First-principles data

HSE06 on r2SCAN geometries run on InP in P63mc, inversion domain boundary of the type IDB* on (10-10), repeated every 29 Å (remark: not checked against measurements) finished: calculated band gap of the perfect crystal = 1.414 eV
r²SCAN run on SiC in F-43m, antiphase boundary on (110), after sliding sideways from the ideal structure, under 2% compressive biaxial strain in the plane, repeated every 30 Å (remark: not checked against measurements) finished: calculated band gap of the perfect crystal = 1.468 eV
HSE06 on r2SCAN geometries run on InAs in P63mc, no. 186, I3 stacking fault, also called T2, on the (0001) plane, repeated every 57 Å finished: calculated band gap of the perfect crystal = 0.395 eV